DFT results

| Compound | Symmetry | Functional | Remark | Result |
|---|---|---|---|---|
| CrCaTeO₆ | P3̄1c, #163 | DFT-r2SCAN | - | electron DOS mass mde 15 m₀; CB effective density of states at 300 K 1.5e+21 cm^-3; ΔE to next CB (same spin) 0.00 eV; effective mass (holes) 11 m₀; hole DOS mass mdh 11 m₀; valence-band effective DOS at 300 K 9.1e+20 cm^-3 |
| Mg₄Sc₅ | I4/mmm, #139 | DFT-r2SCAN | - | ⟨V_Bader⟩(Sc) 22.9 Å³; ⟨V_Bader⟩(Mg) 25.2 Å³ |
| RuFeVSi | F4̄3m, #216 | DFT-r2SCAN | - | ε2^inter(3 eV) 26; ε2^inter(5 eV) 12 |
| InTl₂K₃O₆ | C2/m, #12 | r2SCAN shifted to the HSE06 gap | - | n(589 nm, E ⊥ ab) 2.02; n (E ∥ b, λ = 589 nm) 2.17; na(589 nm) 2.17 |
| ZrTi5 | C2/c | DFT-r2SCAN | metallic, and in good metals electrons carry most of the heat | Pugh's ratio B/G 1.81; longitudinal speed of sound 5.91 km/s; transverse sound velocity 3.33 km/s; mean sound velocity vm 3.71 km/s; θ_Debye 420 K; minimum lattice thermal conductivity 1.0 W m⁻¹ K⁻¹ |
| Sc6SnSb5 | C2/m | r2SCAN+rVV10 | - | N(EF) including spin-orbit coupling 0.22 per eV per atom |
| GaPd₄Sc₂Ca | R3̄m, #166 | DFT-r2SCAN | - | resistivity–mean free path product along the worst axis 12.9 ×10⁻¹⁶ Ω m² |
| CaCl₂·H₂O | Pnma, #62 | r2SCAN+rVV10 | - | conduction-band effective mass along b 0.54 m₀; electron effective mass along c 1.2 m₀; me* along a 1.4 m₀ |
| BaAtF | P4/nmm, #129 | r2SCAN+rVV10 | - | shortest Ba–F distance 2.68 Å; shortest Ba–At distance 3.65 Å |
| IrCoHf₂ | P4/mmm, #123 | DFT-r2SCAN | - | size of the Co NMR quadrupolar coupling CQ 15.5 MHz; frequency of the uppermost Co NQR line 3.32 MHz |
| AlBa₃S₄Cl | Pnma, #62 | r2SCAN+rVV10 | - | slope of Eg versus pressure 14.7 meV/GPa; computed change in band gap per unit volumetric strain -0.67 eV; computed aV (lowest direct gap) -0.58 eV; bulk modulus B 45.7 GPa |
| ordered Mg₁.₅Cd₁.₅Rh | P6̄2m, #189 | DFT-r2SCAN | - | resistivity–mean free path product along the worst axis 18.2 ×10⁻¹⁶ Ω m² |